First-principles data

With DFT-PBEsol, we obtain for Mg7S5SeTe (R3m) a formation energy of -1.3 eV per atom.
Calculations on W3Ti (Immm) with RPA@r2SCAN yield a formation energy of 0.0 eV per atom.
Calculations on RhOsLa2Si4 (Amm2) with DFT-PBEsol yield a formation energy of -0.9 eV per atom.
Calculations on AlPtLa (C2/m) with MACE-MPA-0 (machine-learned potential) yield a formation energy of -1.0 eV per atom.
Calculations on Sc3LaAs4S4 (Pm) with DFT (LDA) (remark: doubtful: it includes the strain energy of another functional's geometry) yield a formation energy of -1.4 eV per atom.
With DFT-PBEsol, we obtain for Nb2Ta (Fd-3m) a formation energy of 0.1 eV per atom.
Calculations on cobalt phosphosulfide (P21/c) with LAK (remark: doubtful: it includes the strain energy of another functional's geometry) yield a formation energy of -0.5 eV per atom.
In the lab, LiCN (Pnma) shows a formation enthalpy of -121 kJ/mol. With DFT (LDA), we obtain for lithium cyanide (Pmmn) a formation energy of -0.2 eV per atom.
With DFT-r2SCAN, we obtain for Sn2CoMg (Cmcm) a formation energy of 0.0 eV per atom.
With DFT-HSE06, we obtain for Mn2NbS6 (C2/m) (remark: doubtful: it includes the strain energy of another functional's geometry) a formation energy of -0.7 eV per atom.
Calculations on Ta6Te (C2/c) with DFT-PBEsol yield a formation energy of 0.1 eV per atom.
With DFT-PBEsol, we obtain for Al6Zn6ErY2 (Fmmm) a formation energy of -0.4 eV per atom.
With DFT-r2SCAN, we obtain for V2Mn3CoSi2 (R3m) a formation energy of -0.4 eV per atom.
With SevenNet-0 (machine-learned potential), we obtain for Al2Cu3Ti (P63/mmc) a formation energy of -0.3 eV per atom.
Calculations on HfAu3NaTe4 (P-43m) with DFT-PBEsol yield a formation energy of -0.4 eV per atom.
With mBEEF, we obtain for CdGeCl6 (R-3) a formation energy of -1.0 eV per atom.
Calculations on AlB3N4 (Amm2) with MS1 yield a formation energy of -1.0 eV per atom.
With rVV10, we obtain for SnPdCuAg (Pmmm) a formation energy of -0.1 eV per atom.
With SevenNet-0 (machine-learned potential), we obtain for IrCu (I41/amd) a formation energy of 0.2 eV per atom.
With PET-OMat-S (machine-learned potential), we obtain for Ni4YSi6 (I-42m) a formation energy of -0.4 eV per atom.
Calculations on ZnPd2FeSc4 (R-3m) with DFT-PBEsol yield a formation energy of -0.6 eV per atom.
Calculations on Ga2CoZr (Cmcm) with DFT (LDA) (remark: doubtful: it includes the strain energy of another functional's geometry) yield a formation energy of -0.6 eV per atom.
Calculations on HgSiSe (P21/m) with PET-OMat-S (machine-learned potential) (remark: doubtful: it relaxed to a cell whose proportions differ from the given one's by over 8%) yield a formation energy of 0.0 eV per atom.
Calculations on Co4AsP3O4 (Cm) with DFT-HSE06 (remark: doubtful: it includes the strain energy of another functional's geometry) yield a formation energy of -1.0 eV per atom.
With rev-vdW-DF2, we obtain for Ge3Si2C3 (P-6m2) a formation energy of 1.2 eV per atom.
Calculations on cobalt hexafluorozirconate (I4/m) with DFT-r2SCAN yield a formation energy of -3.4 eV per atom.
Calculations on PtP (R-3m) with DFT (LDA) (remark: doubtful: it includes the strain energy of another functional's geometry) yield a formation energy of -0.3 eV per atom.
As measured, HfSi (Pnma) has a formation enthalpy of -34 kcal/mol (298 K, listed as formation energy). With MS-PBEl, we obtain for HfSi (P63/mmc) a formation energy of 0.0 eV per atom.
With DFT-r2SCAN, we obtain for Al2Ga6N5Sb3 (R3m) a formation energy of -0.3 eV per atom.
Calculations on Al2PtHf6 (P-62m) with DFT-PBEsol yield a formation energy of -0.5 eV per atom.
With DFT-r2SCAN, we obtain for UPt2Si2 (I4/mmm) (remark: doubtful: it includes the strain energy of another functional's geometry) a formation energy of -0.8 eV per atom.
Calculations on Au4LuYO8 (I-4) with optPBE-vdW (remark: doubtful: it includes the strain energy of another functional's geometry) yield a formation energy of -1.5 eV per atom.